First-principles data

- TaNb₃N₅ (No. 8): PBEsol density of states N(E) averaged over approximately E_F ± 0.4 eV 0.225 states/eV per atom, enthalpy of mixing ΔH_mix from the I4/m end members Ta₄N₅ and Nb₄N₅ -6.278 meV/atom
- Ta₂WCo₅ (No. 47): PBEsol V/N 12.4 Å³ per atom
- stannite Cu2ZnSiTe4 (I-42m), Ge substituting for Zn, 1 in 4: PBEsol substitution energy E_sub 1.47 eV
- Sc₄Ag₂CuAl (No. 166): PBEsol (remark: without LO-TO splitting) ω_max(Γ) 283 1/cm
- ZrW2MoS8 (Pmm2): rSCAN (remark: doubtful: it includes the strain energy of another functional's geometry) ΔH_f -1.02 eV atom⁻¹
- Zr₂VS₄Te₂ (No. 8): r2SCAN+D3(BJ) theoretical bandgap energy 0.00 eV
- A15 wolfram, Ag substitutional (14-fold site), doped with 3.12% silver: PBEsol density of states N(E) averaged over approximately E_F ± 0.4 eV 0.477 states/eV per atom
- Pt₂SnBi (No. 187), neutral Bi antisite on the Pt site, pure-element reservoirs, 32-atom supercell: HSE06 (remark: doubtful: it includes the strain energy of another functional's geometry) formation energy E_f 2.82 eV
- palladium(IV) fluoride (No. 43), (100) facet, 11.5 Å thin film: PBEsol avg. NN distance r_NN 1.886 Å, separation of the film's two opposite outermost atomic planes 11.25 Å, shortest nearest-neighbor distance 1.842 Å
- TaSn₂Se₆ (No. 12): r²SCAN (remark: doubtful: it includes the strain energy of another functional's geometry) ΔH_f -0.56 eV atom⁻¹
- BaLaSi2 (Cmcm), (100) surface, 6.8 Å film: r²SCAN density of states N(E) averaged over approximately E_F ± 0.2 eV 0.816 states/eV per atom
- InAlAsSb (No. 160), (11-20) facet, 6.5 Å thin film: LDA theoretical min. direct gap 0.437 eV
- caesium iodate (No. 31), (110) facet, 15.0 Å thin film: LDA (remark: doubtful: it includes the strain energy of another functional's geometry) γ_surf 0.34 J/m2
- AlB2-type TaB2 (P6/mmm), (10-11) surface, 16.6 Å film: HISS theoretical bandgap energy 0.00 eV; vs measured: bulk TaB2 (P6/mmm): band gap = 0 eV (metallic, no gap)
- WRh₃Al₂, film, in (101) orientation,, ~11 Å slab cut parallel to {301} of the tetragonal parent structure, with Ti occupying the outermost Al sites: HSE06 WF 3.66 eV
- NbMoS₂Se₂ (No. 187), neutral Mo monovacancy, periodic cell with 24 atoms: vdW-DF-C09 density of states N(E) averaged over approximately E_F ± 0.4 eV 0.699 states/eV per atom
- LaNi3GaB (P-31m), neutral Ni-on-B antisite, 36-atom cell: PBEsol density of states N(E) averaged over approximately E_F ± 0.4 eV 0.629 states/eV per atom
- Ta₄RhCo (No. 124), (101) facet, 3.9 Å thin film: HSE06 WF 4.01 eV
- Pd₂In (No. 62): PBEsol density of states N(E) averaged over approximately E_F ± 0.4 eV 0.390 states/eV per atom
- NbWS2Se2 (Cm): r2SCAN+D3(BJ) density of states N(E) averaged over approximately E_F ± 0.4 eV 0.386 states/eV per atom
- Pt₇Ag₅ (No. 25), neutral Pt monovacancy (site 2 of 5), periodic cell with 36 atoms: HSE06 density of states N(E) averaged over approximately E_F ± 0.4 eV 0.478 states/eV per atom
- Sc₂ZnSnN₄ (No. 6): mBEEF theoretical max. energy gap near E_F 1.158 eV, theoretical ε(lowest unoccupied) − ε(highest occupied) 1.158 eV
- RbUAuTe₃ (No. 63): LDA theoretical bandgap energy 0.00 eV
- CoPt₅ (No. 65): MACE-MPA-0 (machine-learned potential) Voigt–Reuss–Hill shear modulus 81.79 GPa, isotropic Young's modulus in the Voigt–Reuss–Hill (VRH) scheme 221.7 GPa, Poisson's ratio (Voigt–Reuss–Hill average) 0.355, polycrystalline longitudinal sound velocity 4.376 km/s, aggregate shear-wave velocity V_S 2.072 km/s, Θ_D (elastic) 281.3 K